Computed values

1. Ti3Si (I-4): r2SCAN B0 130 GPa
2. tetragonal MgIn2GeN4 (No. 121): r2SCAN B0 149 GPa
3. In3SnO6 (R3): r2SCAN B0 161 GPa
4. α-zirconium monosilicide (No. 62): r2SCAN B0 149 GPa